compound & symmetry & functional & formation energy per atom [eV/atom] \\
\hline
Nb$_2$Zn$_2$Se$_5$ & P1, no. 1 & r²SCAN+rVV10 & -0.9 \\